Computed values

1. adlayer of iPr-amd on Al/Cu-terminated η2-CuAl(001) (axes b < c < a), 1.48 nm² cell, iPr-amd: N,N'-diisopropylacetamidinate: optB88-vdW//rev-vdW-DF2 (remark: not checked against measurements; at best metastable in rev-vdW-DF2; may be far too high, as forms that rebuild the surface were set aside) coverage-dependent average formation energy per adsorbate, θ = 2.7 nm⁻², relative to CH4, NH3 and H2 in the gas phase 6.17 eV
2. F/Ir(100) adlayer system with atomic F, 1.19 nm² surface supercell: r2SCAN+rVV10//rev-vdW-DF2 (remark: a forced packing, past saturation) mean formation energy per adsorbate at 23.5 per nm², against F2(g) -1.60 eV
3. an adlayer of C2H5 on Al-terminated D023-ZrAl3(110), 1.47 nm² cell: optB88-vdW//rev-vdW-DF2 (remark: not checked against measurements; the surface itself rearranges; at best metastable in rev-vdW-DF2; may be far too high, as forms that rebuild the surface were set aside) mean formation energy per adsorbate at 8.8 per nm², against CH4(g) and H2(g) 1.51 eV, mean formation energy per adsorbate at 10.2 per nm², against CH4(g) and H2(g) 1.79 eV
4. Cp overlayer on the mixed Si/Ti-terminated (0001) face of Ti5Si3, 1.44 nm² surface supercell: optB88-vdW//rev-vdW-DF2 (remark: not checked against measurements; the surface itself rearranges; the program warned about an electronic state) mean formation energy per adsorbate at 2.8 per nm², against CH4(g) and H2(g) 4.38 eV
5. an adlayer of NiCp on Al-terminated NiAl(100), 1.49 nm² cell: optB88-vdW//rev-vdW-DF2 (remark: not checked against measurements; a forced packing, past saturation) average formation energy per adsorbate at a coverage of 5.4 nm⁻², relative to bulk Ni and gas-phase CH4 and H2 5.06 eV
6. adlayer of Me-amd on Al/Cu-terminated θ-CuAl2(101), 1.88 nm² cell, Me-amd: N,N'-dimethylacetamidinate: r2SCAN+rVV10//rev-vdW-DF2 (remark: not checked against measurements; the surface itself rearranges; may be far too high, as forms that rebuild the surface were set aside) coverage-dependent average formation energy per adsorbate, θ = 4.8 nm⁻², relative to CH4, NH3 and H2 in the gas phase 4.67 eV
7. CH3CH(CH2)CH3 adlayer on Al-terminated Ni2Al3(10-11), 1.21 nm² surface supercell: RPBE//rev-vdW-DF2 (remark: not checked against measurements) mean formation energy per adsorbate at 0.8 per nm², against CH4(g) and H2(g) 2.69 eV, mean formation energy per adsorbate at 1.7 per nm², against CH4(g) and H2(g) 2.72 eV, mean formation energy per adsorbate at 2.5 per nm², against CH4(g) and H2(g) 2.79 eV, mean formation energy per adsorbate at 3.3 per nm², against CH4(g) and H2(g) 2.86 eV, mean formation energy per adsorbate at 4.1 per nm², against CH4(g) and H2(g) 3.08 eV, mean formation energy per adsorbate at 5.0 per nm², against CH4(g) and H2(g) 3.56 eV
8. Cp adlayer on silicon-terminated Mo5Si3(110), 1.68 nm² surface supercell: RPBE//rev-vdW-DF2 (remark: not checked against measurements) mean formation energy per adsorbate at 4.2 per nm², against CH4(g) and H2(g) 7.19 eV, mean formation energy per adsorbate at 4.8 per nm², against CH4(g) and H2(g) 7.47 eV, mean formation energy per adsorbate at 6.0 per nm², against CH4(g) and H2(g) 7.97 eV